Q: What does r2SCAN meta-GGA give for Al_{Co} (site 3 of 4) in Co7Fe (space group P-6m2) (3.57% Al doping)?
A: The unit cell dimension a is 2.485 angstrom, the cell parameter along the c axis is 16.38 angstrom, the ⟨d⟩ from the doped site to its 12 NNs is 2.504 angstrom and the change in average atomic volume is 1.245 %.

Q: What does r2SCAN meta-GGA give for Al7As2Sb5 (space group P1)?
A: The unit cell dimension a is 4.268 angstrom, the b lattice parameter is 4.269 angstrom and the cell parameter along the c axis is 24.55 angstrom.

Q: What does r2SCAN+rVV10 give for TaS2 (tantalum disulphide) (space group R-3m)?
A: The unit cell dimension a is 3.366 angstrom and the cell parameter along the c axis is 36.09 angstrom.
When TaS2 (R-3m) is measured, a = 3.32 Å (γ, C19 type, X-ray diffraction).

Q: What does r2SCAN meta-GGA give for B substituting for N in Ti4SnSiN2 (space group P-6m2) (1 in 8)?
A: The unit cell dimension a is 3.069 angstrom, the cell parameter along the c axis is 13.19 angstrom, the ⟨d⟩ from the doped site to its 6 NNs is 2.151 angstrom and the change in average atomic volume is 1.279 %.